First-principles data

adsorbate-free β-Si3N4(0001), N atom (bonded to N, and to N and Si of the surface) of intact adsorbed N2O, θ = 0.67 nm⁻² | r2SCAN on r2SCAN+rVV10 geometries (remark: the surface is metastable, as it has a lower form; less sure, as electrons probably drifted into a level that the hole pulls down) | Bader atomic charge q(N) in the core-hole final state, hole charge counted: -0.57 e | core-hole-induced increase in the adsorbate's Bader electron count (overestimates CT): 0.76
gas-phase dissociative ionization e⁻ + W(CO)5(PMe3) → W(CO)4(PMe3)⁺ + CO + 2 e⁻ | B2GP-PLYP-D3(BJ)//ωB97X-D3(BJ) (remark: not checked against measurements) | reaction threshold energy from thermochemistry at 0 K: 9.51 eV
indium zinc oxide (amorphous, 2 In per 1 Zn), In atom (with a share of the trapped electrons; neighbours O at 2.10, 2.15, 2.21 and 2.58 Å; H at 2.30 Å; nearest metal In at 2.87 Å; 1.75 Å from the defect) at an O vacancy holding one H (charge -1; as H on metal; the missing O was bonded to 3 In; nearest metals In at 1.8 Å, In at 2.1 Å, In at 2.7 Å, In at 3.5 Å and In at 3.6 Å) | LAK on r2SCAN geometries (remark: such values missed their lab check, which had only other elements; a learned potential made the glass; it may ionize in a larger cell; metals trap two of the electrons, and in HSE06 such forms are almost never as stable as charge +1) | ¹¹⁵In NMR quadrupolar coupling parameter C_Q: -228 MHz | EFG asymmetry parameter η: 0.54
a-InGaZnO (In:Ga:Zn = 1:3:6), O atom (bonded to 4 Zn; 3.78 Å from the defect) at an O vacancy with one H 4.0 Å away (charge -1; as H on metal; the missing O was bonded to 2 Ga and 2 Zn; the metals nearest to the vacant site are Ga at 1.3 Å, Zn at 1.8 Å, Zn at 2.0 Å, Zn at 3.1 Å and Ga at 3.6 Å) | DFT-r2SCAN (remark: such values missed their lab check; a learned potential made the glass; metals trap two of the electrons, and in HSE06 such forms are almost never as stable as charge +1; includes a lasting rearrangement of the glass) | ¹⁷O QCC (C_Q): 1.87 MHz | EFG asymmetry parameter η: 0.73
N vacancy with 2 H atoms added near the interface between Si3N4 and the polar faces of GaN, amorphous Si3N4 on GaN(000-1) (N face), interface no. 2, 1.4 Å from the interface into the Si3N4 | HISS (remark: one site in one model; shallow levels aren't counted; the passivant doesn't stay bonded at the defect) | thermodynamically stable charge state for E_F at the GaN valence band maximum: 3 e | stable charge state for the Fermi level at the GaN conduction band minimum: 1 e
indium gallium oxide (amorphous, 1 In per 1 Ga), In atom (bonded to 4 O; to 5 O without the defect; 3.70 Å from the defect) at an O vacancy (charge 0; the missing O was bonded to 1 In and 2 Ga; nearest metals In at 1.3 Å, Ga at 1.6 Å, In at 3.5 Å, Ga at 3.5 Å and Ga at 3.5 Å) | HSE06 on r2SCAN geometries (remark: such values missed their lab check, which had only other elements; a learned potential made the glass; includes a lasting rearrangement of the glass) | ¹¹⁵In NMR quadrupolar coupling parameter C_Q: 278 MHz
gaseous In(SiCl3)Cl2, name: dichloro(trichlorosilyl)indium | binary-encounter-Bethe (BEB) theory on G0W0 levels//ωB97X-D3(BJ) (remark: not checked against measurements) | electron-impact total ionization cross section (TICS) at 100 eV: 22.2 Å² | electron-impact total ionization cross section (TICS) at 200 eV: 17.3 Å² | electron-impact total ionization cross section (TICS) at 500 eV: 10.1 Å² | electron-impact total ionization cross section (TICS) at 1000 eV: 6.11 Å²
aluminum-doped diamond (Fd-3m, 3.12% of C sites substituted, 5.5×10²¹ cm⁻³), neutral dopants arranged periodically, fixed undoped r2SCAN cell, without spin-orbit interaction | HSE06 on r2SCAN geometries (remark: not checked against measurements; its carriers are neither clearly free nor bound; the valence band edge is ill-defined) | doping-induced shift of the lowest VBM-derived level: -1.493 eV | VBM spectral weight (lowest split component): 28 % | energy shift upon doping of the second-lowest component of the split valence band maximum: 1.058 eV | spectral weight of the second-lowest VBM-derived level: 66 %
CH3OH* → CH3O* + H* on Ru(0001) already carrying 2.9 × 10¹⁴ CH2CHCH2/cm², slab cell with a surface area of 1.02 nm² | r2SCAN+rVV10//rev-vdW-DF2 (remark: the same calculation in rev-vdW-DF2 missed its lab check on clean surfaces' barriers; any barrier to entering the layer is left out) | saddle-point energy with respect to the gaseous reactant: -0.14 eV
CH3OH* → CH2OH* + H* on Ir(111) already carrying 2.9 × 10¹⁴ PF3/cm², slab cell with a surface area of 1.03 nm² | harmonic transition-state theory on RPBE//rev-vdW-DF2 | log10 of the forward rate constant in s⁻¹ at 200 °C: 5.7 | log10 of the forward rate constant in s⁻¹ at 300 °C: 7.0 | log10 of the forward rate constant in s⁻¹ at 400 °C: 7.9 | log10(k_rev/s⁻¹) at 300 °C, per site at unit coverages: 6.9
reaction of H2PO4⁻ with Si(OH)2-O in the Si(OH)2O(SiH2O)4 ring (cluster model of SiO2) in aqueous solution, breaking the Si-O bond, 3 extra explicit H2O, [etchant] = 1 M, associative pathway | ωB97M-V/C-PCM//B3LYP-D4 (remark: this method missed its lab check) | activation free energy at 25 °C (largest rise from the reactants or any earlier minimum): 47.1 kJ/mol | log10(k_Eyring/s⁻¹) per bond at 25 °C with 1 mol/L etchant: 4.5
F dopant at the O site of amorphous Ga-Zn-O with cation ratio Ga:Zn = 2:1, averaged over sites | HSE06 (relaxed in HSE06) (remark: a learned potential made the glass; not checked against measurements) | ΔE for filling V_O with ½F2 (q = 0 → +1, E_F = E_CBM, negative if favorable): -3.87 eV | ΔE for filling V_O with ½F2 (q = +2 → +1, E_F = E_CBM, negative if favorable): -4.87 eV
gas-phase dissociation Nb(tBu)F4⁺ → Nb(tBu)F3⁺ + F | ωB97M-V//ωB97X-D3(BJ) (remark: not checked against measurements; the ion is at best metastable) | energy of dissociation at 0 K: 3.59 eV
antipolar o-Hf0.75Zr0.25O2 (Pbca) with 12.5% Al cation substitution compensated by 3.12% vacancies on the O sublattice, fully relaxed, single Hf21Zr7Al4O62 SQS | r2SCAN+rVV10 (remark: not checked against measurements) | shortest cell edge in the pseudocubic setting: 5.000 Å | intermediate pseudocubic lattice parameter: 5.065 Å | maximum pseudocubic lattice parameter: 5.159 Å
indium gallium oxide (amorphous, 1 In per 2 Ga), Ga atom (bonded to 4 O; 3.83 Å from the defect) at an O vacancy (charge +2; the missing O was bonded to 3 Ga; nearest metals Ga at 2.0 Å, Ga at 2.1 Å, Ga at 2.2 Å, In at 3.2 Å and Ga at 3.7 Å) | DFT-r2SCAN (remark: such values missed their lab check; a learned potential made the glass; includes a lasting rearrangement of the glass) | ⁷¹Ga quadrupole coupling C_Q (eQV_zz/h): -15.5 MHz | EFG asymmetry parameter η: 0.65
aqueous conversion of [Zn(C6H8N3O2)(H2O)3]⁺ (octahedral, singlet, ligand bound by 1 amine N, 1 carboxyl O and 1 ring N, protonated at ring N) to [Zn(C6H8N3O2)(H2O)]⁺ (tetrahedral, singlet, ligand bound by 1 amine N, 1 carboxyl O and 1 ring N, protonated at ring N), balanced by liquid water; ligand, in any protonation state: L-histidinate | PBE0-D3(BJ)/SMD//B3LYP-D4 with no outer waters (remark: not checked against measurements) | standard Gibbs free energy change at 25 °C: 12.0 kJ/mol
indium gallium oxide (amorphous, 1 In per 5 Ga), O atom (bonded to 3 Ga; 2.80 Å from the defect) at an O vacancy (charge 0; the missing O was bonded to 1 In and 2 Ga; nearest metals Ga at 1.4 Å, In at 2.0 Å, Ga at 2.7 Å, Ga at 2.9 Å and Ga at 3.3 Å) | LAK on r2SCAN geometries (remark: such values missed their lab check; a learned potential made the glass) | ¹⁷O QCC (C_Q): 3.85 MHz
freestanding (111)-oriented brookite (Pbca) TiO2 film 4 cation layers thick, indexed in a 9.2 × 5.4 × 5.1 Å basis, double-sided H2O adsorption, 4 per side per 74 Å² cell | r2SCAN on r2SCAN+rVV10 geometries (remark: not checked against measurements; these methods wrongly put other TiO2 phases below rutile) | formation energy from bulk rutile (P42/mnm) and free H2O molecules at 0 K: -36.1 meV per cation | energy of the bulk counterpart above bulk rutile (P42/mnm): -28.7 meV per cation
elementary step Al(C2H5)2(acac)(ads) → Al(C2H5)2(ads) + acac(ads) on Ni2Al3(10-11) with Al termination, acac: acetylacetonate | r2SCAN+rVV10//rev-vdW-DF2 (remark: the same calculation in rev-vdW-DF2 missed its lab check; no saddle was found on the path) | ΔE_max of the proposed path vs. adsorbed reactant: 1.19 eV | maximum energy along the proposed reaction path, relative to the gas-phase reactant: -1.79 eV
HfO2 in Pca21, Ta on Hf's site next to interstitial H, in its lowest form at each charge | DD-r2SCAN (remark: the supercell may bias an open shell's anisotropy; not checked against measurements) | P_min (q = -1, E_F at VBM), lowest principal value of the elastic dipole tensor P_ij (P > 0 for expansion): -2.0 eV | P_2 (principal elastic dipole components ordered P_1 ≤ P_2 ≤ P_3, positive = expansive), q = -1, E_F = E_VBM: 0.7 eV | maximum eigenvalue of the elastic dipole tensor P_ij for q = -1 and E_F = E_VBM (positive = expansive): 11.4 eV
Au on Mo's site in amorphous Mo2C, mean over sites | RPBE on r2SCAN geometries (remark: not checked against measurements; a learned potential made the glass; some hops differ from the host atom's; sites were chosen for an easy hop of the host's atom) | impurity–vacancy binding energy with a neighboring V_Mo (positive values mean attraction): 0.37 eV
borosilicate glass with four B for every 15 Si, containing one interstitial Ir atom, in charge state +2, E_F = (E_VBM + E_CBM)/2, averaged over the most favourable site per cell | HSE06 on r2SCAN geometries (remark: not checked against measurements; the glass is a bond-switching model) | solution energy (atomic Ir reference): 0.67 eV
Ge vacancy near the SiO2/Si0.5Ge0.5(001) interface (Si0.5Ge0.5 strained to Si), z = 3.3 Å into Si0.5Ge0.5, with z = 0 at interface 2, site surrounded by 2 Ge and 2 Si nearest neighbours | DFT-HSE06 (remark: one site in one model; its rebonding leaves an atom further out short of a bond) | total spin moment in charge state -2: 0.00 μ_B | R_min(Ge-Ge) across the vacancy (charge -2): 2.52 Å
tmm adsorbed on Al/Cu-terminated η2-CuAl(001) (axes b < c < a), tmm: trimethylenemethane | optB88-vdW//rev-vdW-DF2 (remark: the same calculation in rev-vdW-DF2 missed its lab check) | ΔE_form (ref. CH4(g) and H2(g)): 2.13 eV